First-principles data

Si–O bond cleavage in Si(OH)$_{3}$-OSiH$_{3}$ (SiO$_{2}$ cluster model) by HF with H$_{3}$PO$_{4}$ in aqueous solution, 3 additional explicit water molecules, 1 M preassociated etchant, associative pathway by r2SCAN-D4/SMD//B3LYP-D4 (remark: this method missed its lab check) -> Gibbs energy of the second intermediate relative to the separated reactants (adduct, 25 °C) 24.1 kJ/mol